{"compound": "niobium trialuminide", "space_group": "I4/mmm", "system": "solute Si atoms, rich limits set by the pure elements or spontaneous vacancies, ignoring other compounds", "method": "PBEsol on r2SCAN geometries", "remark": "the same calculation in r2SCAN missed its lab check", "equilibrium activation energy Q for diffusion via Al vacancies in the Nb-rich limit, measured from its lowest-energy site [eV]": 2.49, "equilibrium Ea for Al-vacancy-assisted diffusion from the ground-state site, Al-rich [eV]": 3.06}
{"compound": "PtAl2", "space_group": "Fm-3m", "system": "dissolved Li, rich limits set by the pure elements or spontaneous vacancies, ignoring other compounds", "method": "RPBE on r2SCAN geometries", "remark": "the same calculation in r2SCAN missed its lab check", "equilibrium activation energy Q for diffusion via Al vacancies in the Pt-rich limit, measured from its lowest-energy site [eV]": 1.66, "equilibrium Ea for Al-vacancy-assisted diffusion from the ground-state site, Al-rich [eV]": 2.98}
{"compound": "rhodium aluminide", "space_group": "Pm-3m", "system": "solute Mg atoms, rich limits set by the pure elements or spontaneous vacancies, ignoring other compounds", "method": "DFT-r2SCAN", "remark": "this method missed its lab check", "equilibrium activation energy Q for diffusion via Al vacancies in the Rh-rich limit, measured from its lowest-energy site [eV]": 2.29, "equilibrium Ea for Al-vacancy-assisted diffusion from the ground-state site, Al-rich [eV]": 4.07}